{"compound": "isolated neutral B–In diatomic system", "system": "pair energy minus the sum of the isolated-atom energies, lowest state found", "method": "scalar-relativistic LDA", "remark": "not checked against measurements", "interaction energy (0.9 Å apart) [eV]": 67.01, "interaction energy (1 Å apart) [eV]": 42.77, "interaction energy (1.1 Å apart) [eV]": 27.65, "interaction energy (1.2 Å apart) [eV]": 17.76, "interaction energy (1.3 Å apart) [eV]": 11.05, "interaction energy (1.4 Å apart) [eV]": 6.420}
{"compound": "Mo/Si-terminated β-W-type (A15) Mo3Si(100) at a coverage of one O adatom per cell", "system": "surface cell area 95 Å²", "method": "LAK + Boltzmann transport", "remark": "the same calculation in r2SCAN missed its lab check on pure metals", "diffuseness 1 - p of electron scattering (share of drift momentum lost, 0 if specular)": 0.336, "added resistivity times thickness per surface of a thick film (averaged over current directions) [μΩ cm nm]": 6.77, "added resistivity times thickness per surface of a thick film (current along the less resistive of two perpendicular surface axes) [μΩ cm nm]": 6.69, "added resistivity times thickness per surface of a thick film (current along the more resistive of two perpendicular surface axes) [μΩ cm nm]": 6.84, "diffuse-scattering cross-section per defect [Å²]": 22.5, "rise in resistivity times thickness over the clean surface's, scaled to one defect per nm² [μΩ cm nm]": 4.54}
{"compound": "surface decomposition of CH3CHCH2* to CH3CHCH* + H* on the Al termination of RuAl(100)", "method": "r2SCAN+rVV10//rev-vdW-DF2", "remark": "not checked against measurements", "reaction energy (each species adsorbed separately) [eV]": 0.52}
{"compound": "In-Ga-Zn oxide (amorphous, 2:1:1 metal atomic ratio)", "system": "O atom (bonded to 2 In, 1 Ga and 1 Zn; 3.72 Å from the defect) at an O vacancy (charge +2; the missing O was bonded to 3 In and 1 Zn; nearest metals In at 2.2 Å, In at 2.2 Å, In at 2.4 Å, Zn at 2.9 Å and In at 3.6 Å)", "method": "DFT (r2SCAN)", "remark": "not checked against measurements; a learned potential made the glass; includes a lasting rearrangement of the glass; without the cell's charged background, about 0.2 eV higher per unit of positive charge; with the core hole its sign may differ", "initial-state O 1s binding-energy shift (relative to its element's mean in the defect-free film) [eV]": 0.69, "initial-state O 1s binding-energy shift (relative to the same atom without the defect) [eV]": 0.09}
{"compound": "first intermediate of Si–Ge bond scission in Si(GeH3)(OH)2-GeH3 (SiGe cluster model) by aqueous OH⁻", "system": "3 further explicit waters, etchant at 1 mol/L, associative path; at this point: adduct", "method": "B3LYP-D4/C-PCM", "Si-Ge distance (bond to the leaving group) [Å]": 2.532}
{"compound": "gas-phase ion-pair formation e⁻ + Ru(C2Me2)(CO)4 → Ru(CO)4⁻ + MeC≡CMe⁺ + e⁻", "system": "C2Me2: 2-butyne", "method": "PBE0-D3(BJ)//ωB97X-D3(BJ)", "remark": "not checked against measurements", "thermochemical threshold energy at 0 K [eV]": 8.30}
{"compound": "gas-phase ligand exchange Rh(acac)(cod) + Al(CH3)3 → Rh(CH3)(cod) + Al(acac)(CH3)2", "system": "acac: acetylacetonate, cod: 1,5-cyclooctadiene", "method": "ωB97M-V//ωB97X-D3(BJ)", "remark": "not checked against measurements; one step's saddle wasn't found in DFT", "transition-state enthalpy at 298 K (relative to the separated reactants, singlet path, step 2 of 2) [kJ/mol]": -83.3}
{"compound": "NH3 adsorbed on Ir(111) precovered with 1.9 acac per nm²", "system": "1.61 nm² cell, acac: acetylacetonate", "method": "RPBE//rev-vdW-DF2", "remark": "the same calculation in rev-vdW-DF2 missed its lab check on clean surfaces; the clean surface's cell may differ in width", "change in adsorption energy from the clean surface (positive if weaker) [eV]": 0.15}
{"compound": "tantalum disilicide", "space_group": "P6222", "system": "Mo_Si defect, element-rich limits at μ_i = μ_i(pure element) or where a vacancy formation energy reaches zero, other compounds neglected", "method": "DFT (r2SCAN)", "remark": "not checked against measurements", "solution energy (Ta-rich, Mo from bulk Mo) [eV]": 1.66, "solution energy (Si-rich, Mo from bulk Mo) [eV]": 2.35}
{"compound": "Ti-site Mg in amorphous TiSi", "system": "mean across local environments, one per site", "method": "PBEsol on r2SCAN geometries", "remark": "not checked against measurements; a learned potential made the glass; sites were chosen for an easy hop of the host's atom", "barrier to hop into a neighbouring Ti vacancy [eV]": 0.42}
{"compound": "amorphous In-Ga-O with In:Ga = 2:1", "system": "O atom (bonded to 3 In and 1 Ga; 2.60 Å from the defect) at an O vacancy holding one H (charge +1; as H on metal; the missing O was bonded to 3 In and 1 Ga; nearest metals In at 2.1 Å, Ga at 2.1 Å, In at 2.4 Å, In at 2.6 Å and In at 3.3 Å)", "method": "HSE06 on r2SCAN geometries", "remark": "such values missed their lab check; a learned potential made the glass", "quadrupole coupling C_Q of ¹⁷O [MHz]": -2.99}
{"compound": "gas-phase reaction Sb(NMe2)3 → Sb(NMe2)2 + NMe2", "method": "a collision-limit estimate on ωB97M-V//PBE0-D3(BJ)", "remark": "not checked against measurements", "log10 of an upper bound on the high-pressure rate constant in s⁻¹ (200 °C)": -4.9, "log10 of an upper bound on the high-pressure rate constant in s⁻¹ (300 °C)": -0.6, "log10 of an upper bound on the high-pressure rate constant in s⁻¹ (400 °C)": 2.5}
{"compound": "gas-phase protolysis IrCp(CO)2 + HCOOH → Ir(HCOO)(CO)2 + CpH", "method": "transition-state theory with Eckart tunneling on PW6B95-D3(BJ)//ωB97X-D3(BJ)", "remark": "the same calculation in ωB97M-V missed its lab check on rates; part of the path wasn't followed, so the barrier may be higher", "log10 of the rate constant in cm³ molecule⁻¹ s⁻¹ (100 °C, high-pressure limit)": -28.5, "log10 of the rate constant in cm³ molecule⁻¹ s⁻¹ (200 °C, high-pressure limit)": -25.8, "log10 of the rate constant in cm³ molecule⁻¹ s⁻¹ (300 °C, high-pressure limit)": -23.9, "log10 of the rate constant in cm³ molecule⁻¹ s⁻¹ (400 °C, high-pressure limit)": -22.5}
{"compound": "Ru_Ni substitutional defect at the (110) twin boundary of MnP-type NiSi", "system": "solute concentration per unit boundary area: 1.47 nm⁻²", "method": "DFT (r2SCAN)", "shortest Ru-Si distance [Å]": 2.34, "shortest Ru-Ni distance [Å]": 2.66, "Bader charge of the Ru solute [e]": -0.96, "expansion normal to the boundary, relative to the clean one [Å]": 0.04}
{"compound": "wurtzite Al0.75Sc0.25N with O on 6.25% of the anion sites and compensating vacancies on 2.08% of the cation sites", "system": "(0001) film at +3% biaxial strain, one quasi-random Al35Sc12N45O3 cell", "method": "DFT (LDA)", "remark": "not checked against measurements", "lattice constant a [Å]": 3.299, "lattice constant c [Å]": 4.760}
{"compound": "regular O atom near the interface of HfO2/SiO2 on Si(001)", "system": "1.3 Å into the amorphous SiO2 from interface 1, the upper (001) face of Si against SiO2, total charge +1, reaction: H in a bond of the channel → H on the interface's O", "method": "hybrid DFT (HSE06)", "remark": "one path at one site in one model; not checked against measurements", "reverse barrier [eV]": 1.47}
{"compound": "gas-phase ion-pair formation e⁻ + GeCl3(OMe) → GeCl3⁻ + OCH3⁺ (rearranged) + e⁻", "method": "r2SCAN-D4//ωB97X-D3(BJ)", "remark": "not checked against measurements", "thermochemical threshold energy at 0 K [eV]": 7.07}
{"compound": "Co2YB2", "space_group": "I4/mmm", "system": "r2SCAN-relaxed structure", "method": "LAK + Boltzmann transport with a constant mean free path", "remark": "the same calculation in r2SCAN missed its lab check", "apparent carrier density from the size of the mean Hall coefficient at 295 K [×10²² cm⁻³]": 3.20, "Hall mobility at 295 K per nm of mean free path [cm²/(V s)]": 1.38}
{"compound": "amorphous In-Zn-O with In:Zn = 1:2", "system": "O atom (bonded to 2 In and 1 Zn; 2.95 Å from the defect) at an O vacancy holding one H (charge +1; as H on metal; the missing O was bonded to 3 In and 1 Zn; nearest metals Zn at 2.1 Å, In at 2.1 Å, In at 2.6 Å, In at 3.1 Å and In at 3.2 Å)", "method": "LAK on r2SCAN geometries", "remark": "such values missed their lab check; a learned potential made the glass", "quadrupole coupling C_Q of ¹⁷O [MHz]": -3.19}
{"compound": "gaseous (1,5-cyclooctadiene)(ethylcyclopentadienyl)iridium (Ir(EtCp)(cod))", "system": "C atom (bonded to 3 H and C), isolated gas-phase molecule", "method": "r2SCAN+rVV10", "bond length C-H [Å]": 1.09, "bond length C-C [Å]": 1.52}
{"compound": "amorphous SiO2 of low density", "system": "one Cl2 molecule, at one cell's bottleneck, in a ring of 9 Si and 9 O atoms, centred 2.82 Å from the nearest atom of the undisturbed glass, closest contact Cl to O 2.96 Å, at the transition state", "method": "r2SCAN+rVV10", "remark": "the glass is a bond-switching model", "harmonic wavenumber of the guest with the glass held still (highest mode) [cm-1]": 550, "harmonic wavenumber of the guest with the glass held still (2nd highest mode) [cm-1]": 150, "harmonic wavenumber of the guest with the glass held still (3rd highest mode) [cm-1]": 130, "harmonic wavenumber of the guest with the glass held still (4th highest mode) [cm-1]": 110, "harmonic wavenumber of the guest with the glass held still (5th highest mode) [cm-1]": 80}
{"compound": "reaction MoO2Br2(g) + 1/2 chd(g) → Mo(s) + 1/3 C6H6(g) + CO2(g) + 2 HBr(g)", "system": "chd: 1,3-cyclohexadiene", "method": "optB88-vdW//rev-vdW-DF2", "remark": "this method missed its lab check, putting depositions too far uphill", "electronic reaction energy [eV]": 1.69, "reaction free energy with each gas at 1 bar (200 °C) [eV]": 0.41, "reaction free energy with each gas at 1 bar (300 °C) [eV]": 0.19, "reaction free energy with each gas at 1 bar (400 °C) [eV]": -0.04}
{"compound": "β-Si3N4(10-10) with a NH2 coverage of 4.5 nm⁻² and a NH coverage of 4.5 nm⁻²", "system": "etch step (*N)2SiF2 + HF(g) + NH3(g) → (*N)SiF3 + *NH + NH3(g) (HF breaking the Si-N back bond, with NH3 as the proton's relay; once the site has reacted with 1 HF), lateral cell area of 1.32 nm²", "method": "ωB97M-V//r2SCAN+rVV10", "remark": "not checked against measurements", "co-adsorption energy of both molecules before reaction (negative if bound) [eV]": -1.30, "reaction energy (from the separated reactants to the separated products) [eV]": -1.03, "reaction energy (from the separated reactants to the adsorbed products, before desorption) [eV]": -1.40, "desorption energy of the gaseous product [eV]": 0.38}
{"compound": "H3O⁺-mediated Si–N hydrolysis in the SiN_x cluster model Si(OH)2F-NHSiH3 in aqueous acid", "system": "microsolvated by 3 extra waters, 1 mol/L etchant, associative route", "method": "ωB97M-V/SMD//B3LYP-D4", "remark": "this method missed its lab check", "electronic energy of the product complex relative to the separated reactants [kJ/mol]": -100.0}